{"compound": "Sc3SiSe2", "space_group": "Immm", "method": "r2SCAN+rVV10", "enthalpy of formation [eV atom⁻¹]": -1.56}
{"compound": "(0 2 1) Zr6WRe2 surface", "space_group": "Cmcm", "method": "r2SCAN meta-GGA", "surface energy σ [J/m2]": 1.84}